First-principles data

| Compound | Symmetry | Theory | Result |
|---|---|---|---|
| tetragonal RbMgCsF4 | I4mm | PBEsol | lowest optical-branch frequency at the BZ center (negative for an imaginary mode) 70.13 cm⁻¹; average electronic part of the relative permittivity 2.311; isotropically averaged refractive index n(λ → ∞) 1.520; n_e − n_o -0.013 |
| SrPt2ZnCd | I-4m2 | PET-OMAD-S (machine-learned potential) | lowest optical-branch frequency at the BZ center (negative for an imaginary mode) 64.98 cm⁻¹ |
| tetragonal KMg4P3 | P4/mmm | AM05 | G_Hill 12.27 GPa; Hill-averaged Young's modulus 32.25 GPa; C11 91.38 GPa; C12 14.99 GPa; C13 6.45 GPa |
| trigonal In2SiGeO6 | P31m | HLE16 | electron band mass 0.33 mₑ |